Calculated properties

At the r2SCAN level, tetragonal Y2Ir5InB2 (space group #127) shows an average atomic basin volume of yttrium from Bader analysis of 12.7 Å³, an average atomic basin volume of iridium from Bader analysis of 19.1 Å³, an average atomic basin volume of indium from Bader analysis of 15.0 Å³ and an average atomic basin volume of boron from Bader analysis of 7.0 Å³. According to r2SCAN, TaPd12In3 (space group P4/mmm) has an average atomic basin volume of tantalum from Bader analysis of 12.8 Å³, an average atomic basin volume of palladium from Bader analysis of 16.3 Å³ and an average atomic basin volume of indium from Bader analysis of 14.8 Å³. According to r2SCAN+U, triclinic Gd5Co2O12 (space group #1) has an average atomic basin volume of gadolinium from Bader analysis of 14.4 Å³, an average atomic basin volume of cobalt from Bader analysis of 6.7 Å³ and an average atomic basin volume of oxygen from Bader analysis of 13.4 Å³. At the r2SCAN level, tetragonal LaGdO2Cl2 (space group #99) shows an average atomic basin volume of lanthanum from Bader analysis of 18.5 Å³, an average atomic basin volume of gadolinium from Bader analysis of 15.6 Å³, an average atomic basin volume of oxygen from Bader analysis of 12.5 Å³ and an average atomic basin volume of chlorine from Bader analysis of 26.1 Å³. According to r2SCAN, orthorhombic V6AuSn (space group #38) has an average atomic basin volume of vanadium from Bader analysis of 12.5 Å³, an average atomic basin volume of gold from Bader analysis of 23.5 Å³ and an average atomic basin volume of tin from Bader analysis of 23.1 Å³. At the r2SCAN level, orthorhombic PtAu14In (space group #38) shows an average atomic basin volume of platinum from Bader analysis of 18.4 Å³, an average atomic basin volume of gold from Bader analysis of 17.7 Å³ and an average atomic basin volume of indium from Bader analysis of 14.6 Å³. At the r2SCAN level, Rb2K3TlF6 (space group C2/m) shows an average atomic basin volume of rubidium from Bader analysis of 25.4 Å³, an average atomic basin volume of potassium from Bader analysis of 19.7 Å³, an average atomic basin volume of thallium from Bader analysis of 29.3 Å³ and an average atomic basin volume of fluorine from Bader analysis of 17.6 Å³. According to r2SCAN, tetragonal Ta4WMn (space group #123) has an average atomic basin volume of tantalum from Bader analysis of 16.3 Å³, an average atomic basin volume of tungsten from Bader analysis of 18.6 Å³ and an average atomic basin volume of manganese from Bader analysis of 14.6 Å³. According to r2SCAN+rVV10, orthorhombic LaMgBi3 (space group #57) has an average atomic basin volume of lanthanum from Bader analysis of 24.3 Å³, an average atomic basin volume of magnesium from Bader analysis of 8.2 Å³ and an average atomic basin volume of bismuth from Bader analysis of 39.2 Å³. According to r2SCAN, tetragonal Ca2RhAgC (space group #123) has an average atomic basin volume of calcium from Bader analysis of 13.9 Å³, an average atomic basin volume of rhodium from Bader analysis of 25.9 Å³, an average atomic basin volume of silver from Bader analysis of 32.7 Å³ and an average atomic basin volume of carbon from Bader analysis of 14.4 Å³. According to r2SCAN, CoRh3Zn2 (space group P4/mmm) has an average atomic basin volume of cobalt from Bader analysis of 10.2 Å³, an average atomic basin volume of rhodium from Bader analysis of 16.0 Å³ and an average atomic basin volume of zinc from Bader analysis of 10.6 Å³. At the r2SCAN level, Sr3Pt8Ge (space group R3m) shows an average atomic basin volume of strontium from Bader analysis of 16.5 Å³, an average atomic basin volume of platinum from Bader analysis of 21.1 Å³ and an average atomic basin volume of germanium from Bader analysis of 18.7 Å³. At the r2SCAN level, cubic La7Zr (space group #225) shows an average atomic basin volume of lanthanum from Bader analysis of 33.7 Å³ and an average atomic basin volume of zirconium from Bader analysis of 41.6 Å³. At the r2SCAN level, Zn2SiO4 (space group I-42d) shows an average atomic basin volume of zinc from Bader analysis of 10.5 Å³, an average atomic basin volume of silicon from Bader analysis of 2.8 Å³ and an average atomic basin volume of oxygen from Bader analysis of 13.9 Å³. According to r2SCAN, Zr5Re24 (space group I-43m) has an average atomic basin volume of zirconium from Bader analysis of 12.2 Å³ and an average atomic basin volume of rhenium from Bader analysis of 16.7 Å³. At the r2SCAN level, tetragonal Cu3RuS4 (space group #121) shows an average atomic basin volume of copper from Bader analysis of 12.9 Å³, an average atomic basin volume of ruthenium from Bader analysis of 16.7 Å³ and an average atomic basin volume of sulfur from Bader analysis of 21.3 Å³.